First-principles data

When FeBa₂O₄ (space group No. 139) is calculated with r2SCAN meta-GGA, the computed electronic band gap is 0.00 eV.
We ran HSE06 hybrid DFT on Dy₃O₄F (space group No. 166) (temperature: 300) and found that its largest eigenvalue of the κ_l tensor at 300 K (HSE06 + BTE) is 3.20 W/mK, its κ_L,avg (300 K, isotopically pure, BTE, HSE06) is 2.86 W/mK, its 4-phonon scattering normalised by total scattering for heat-transporting modes at 300 K (phonon Boltzmann equation, HSE06 hybrid DFT) is 19.2 %, its cutoff MFP giving half of the total lattice thermal conductivity at 300 K by the BTE with the HSE06 hybrid functional is 8.2 nm, its 300 K lattice thermal conductivity (LTC) along a from the Peierls–Boltzmann equation using HSE06 is 3.20 W/mK and its b-axis lattice thermal conductivity at 300 K (HSE06, phonon BTE) is 3.20 W/mK.
We ran HSE06+D3 on SbSiSe₃ (space group No. 14) and found that its volume is 24.3 Å3/atom.
We ran HSE06 hybrid DFT on AuZn₂TlTe₄ (space group No. 121) and found that its computed electronic band gap is 0.36 eV.